Formula & Space group & Case & Theory & Remark & Result \\
\hline
Ca2Au2Pb & P4/mbm & - & r2SCAN meta-GGA & doubtful & DOS near E_F (about ±0.2 eV) 0.364 states/eV per atom \\
LaNi₂SiGe & I4mm & - & DFT-LDA & - & DOS near E_F (about ±0.2 eV) 0.783 states/eV per atom \\
ordered PtGe₀.₅Si₀.₅ & Pmn2₁ & - & rSCAN & - & DOS near E_F (about ±0.2 eV) 0.217 states/eV per atom \\
Heusler TiCo₂Sn(110) slab & Fm3̄m & 6.4 Å film & r2SCAN meta-GGA & doubtful & DOS near E_F (about ±0.2 eV) 0.558 states/eV per atom; spin polarisation in the vicinity of the Fermi level -5.14 %; largest single-site spin moment (m_max) 1.180 μB \\
PtPdGeSi(100) slab & Pmn2₁ & 7.2 Å film & GGA-PBEsol & - & DOS near E_F (about ±0.2 eV) 0.435 states/eV per atom \\
PtNiGe(100) slab & Pmmn & 9.8 Å film & GGA-PBEsol & - & DOS near E_F (about ±0.2 eV) 0.551 states/eV per atom \\
NiRu & P4/mmm & - & r2SCAN+rVV10 & - & DOS near E_F (about ±0.2 eV) 1.158 states/eV per atom; average Fermi velocity 4.349 10⁵ m/s \\
L10-ordered MnGa(110) slab & - & 3.8 Å film & AM05 & - & DOS near E_F (about ±0.2 eV) 1.102 states/eV per atom; spin polarisation in the vicinity of the Fermi level -63.79 %; largest single-site spin moment (m_max) 3.463 μB \\
AgCuZn₃(112̄0) slab & P3m1 & 4.2 Å film & DFT-LDA & doubtful & DOS near E_F (about ±0.2 eV) 0.413 states/eV per atom \\
RuIr(112̄0) slab & P6̄m2 & 8.1 Å film & GGA-PBEsol & - & DOS near E_F (about ±0.2 eV) 1.506 states/eV per atom \\
Co₂NiSi₆(100) slab & Immm & 5.7 Å film & DFT-LDA & - & DOS near E_F (about ±0.2 eV) 0.507 states/eV per atom \\
HfWCo(110) slab & Fmmm & 8.5 Å film & BLYP & - & DOS near E_F (about ±0.2 eV) 1.036 states/eV per atom \\
C54 TiSi₂(100) slab & - & 3.6 Å film & GGA-PBEsol & - & DOS near E_F (about ±0.2 eV) 0.645 states/eV per atom \\
TaV(100) slab & P2₁/m & 11.0 Å film & GGA-PBE & - & DOS near E_F (about ±0.2 eV) 1.584 states/eV per atom \\
TaC(112̄0) slab & P6₃mc & 5.1 Å film & GGA-PBE & doubtful: the average over energy may be far from the value at the Fermi level itself, and can even change the other way & DOS near E_F (about ±0.2 eV) 0.385 states/eV per atom \\
pyrite-type PdSe₂(010) slab & - & 12.5 Å film & DFT-LDA & - & DOS near E_F (about ±0.2 eV) 0.463 states/eV per atom \\
YRe2 & P63/mmc & (10-10) surface, 4.7 Å film & r2SCAN meta-GGA & - & DOS near E_F (about ±0.2 eV) 0.839 states/eV per atom \\
Se(110) slab & Pbam & 10.9 Å film & r2SCAN+D4 & doubtful & DOS near E_F (about ±0.2 eV) 0.404 states/eV per atom \\
Hg₂AsI & R3m & freestanding sheet, 2 layers & r2SCAN+D4 & - & DOS near E_F (about ±0.2 eV) 0.063 states/eV per atom \\
AlB2-type NbB2 & P6/mmm & (11-20) surface, 6.2 Å film & WC & doubtful & DOS near E_F (about ±0.2 eV) 0.213 states/eV per atom \\
TiN(110) slab & - & 7.5 Å film & GGA-PBEsol & - & DOS near E_F (about ±0.2 eV) 0.509 states/eV per atom \\
HfZr₂N₃ & P3̄m1 & - & r2SCAN+rVV10 & - & DOS near E_F (about ±0.2 eV) 0.292 states/eV per atom \\
Fe₂CoO₃(001) slab & I4/mmm & 19.0 Å film & GGA-PBEsol & doubtful & DOS near E_F (about ±0.2 eV) 0.765 states/eV per atom; spin polarisation in the vicinity of the Fermi level -90.10 % \\
VTaC₂ & P4/mmm & - & GGA-PBEsol & - & DOS near E_F (about ±0.2 eV) 0.489 states/eV per atom; average Fermi velocity 5.306 10⁵ m/s; Hill shear modulus 226.6 GPa; VRH-averaged elastic modulus E 552.7 GPa; C11 622.6 GPa; C12 244.8 GPa \\
hexagonal Ni₂P(101̄0) slab & - & 5.0 Å film & r2SCAN meta-GGA & - & DOS near E_F (about ±0.2 eV) 0.509 states/eV per atom \\
CoFe & - & (110) film, about 8 Å thick, with Al for the outermost Fe & GGA-PBE & - & DOS near E_F (about ±0.2 eV) 0.552 states/eV per atom; spin polarisation in the vicinity of the Fermi level -15.85 %; largest single-site spin moment (m_max) 2.713 μB \\
Pt(001) slab & - & 9.9 Å film & revPBE & - & DOS near E_F (about ±0.2 eV) 1.784 states/eV per atom \\
MgAg₂La & - & (110) surface slab, about 10 Å thick (on the ordered crystal's own axes) & GGA-PBEsol & - & DOS near E_F (about ±0.2 eV) 0.792 states/eV per atom \\
B2 PdCu & Pm-3m & (110) surface, 18.8 Å film & GGA-PBE & doubtful & DOS near E_F (about ±0.2 eV) 0.629 states/eV per atom \\
InBi(100) slab & P4/nmm & 7.3 Å film & WC & doubtful & DOS near E_F (about ±0.2 eV) 0.508 states/eV per atom \\
TiAl₂ & - & (010) surface slab, about 12 Å thick, with Ru for the outermost Al & GGA-PBE & - & DOS near E_F (about ±0.2 eV) 0.793 states/eV per atom \\
Cu3Sn & P63/mmc & (0001) surface, 8.6 Å film & GGA-PBE & - & DOS near E_F (about ±0.2 eV) 0.283 states/eV per atom \\